Compound  Space group  experiment  Functional  Theoretical direct gap E_g,dir with spin-orbit coupling included [eV]
BaSnS₂  Pnma  BaSnS2 (monoclinic, P21/c): band gap = 2.4 eV  r²SCAN+rVV10  1.56
Cs₂YCuI₆  C2/m  -  r²SCAN+rVV10  2.38
AcZnPa₂N₅  I4/mcm  -  r2SCAN meta-GGA  1.05
Tl2PtU3O12  R-3m  -  r2SCAN meta-GGA  1.21
SnGeS₂  Pm  -  r²SCAN+rVV10  0.85
CdSbO₂I  P2₁/m  -  r2SCAN meta-GGA  2.16
C₈H₁₁ClOPtS  P1̄  -  r²SCAN+rVV10  3.45
SnGeO3  R-3  -  r²SCAN+rVV10  3.28